When Cd migration by the vacancy mechanism in Hf (space group P63/mmc) (on Hf's site, paired with a vacancy of Hf) is calculated with r2SCAN meta-GGA, the m_Cd, lowest-energy state is 0 Bohr magnetons, the ΔV$_{rel}$ (ground state) is -10.3 Å³ and the nearest cadmium-hafnium separation in the lowest-energy state is 3.09 Å.